crystal & method & Ti-N bond length in the transition state (breaking bond) [Å] & ν_imag of the transition state (magnitude, slab frozen) [cm^-1] & transition-state net Bader charge of the adsorbate [e] & ZPE correction to the forward barrier [eV] \\
\hline
surface reaction Ti(NH2)F3_ads → TiF3_ads + NH2_ads at the N/Ti-terminated (100) surface of TiN & rev-vdW-DF2 & 4.31 & 78 & -0.93 & -0.06 \\